DFT results

When I migration by the interstitial mechanism in Ti2N (P42/mnm) is calculated with PBEsol on rescaled r²SCAN geometries (remark: not checked against measurements; the lowest interstitial has a host atom off its site, which may take a high barrier to reach; in the undisturbed crystal it would dissolve less, bind to vacancies more strongly and perhaps move faster; the small cell strains the interstitial, raising its energy; the small cell strains the saddle, raising its energy; reaching this path from the most stable site may cost more), the activation barrier for 3D migration neglecting zero-point vibrational energy is 2.17 eV and the energy barrier to diffusion in 3D with zero-point vibrational energy from r2SCAN is 2.16 eV.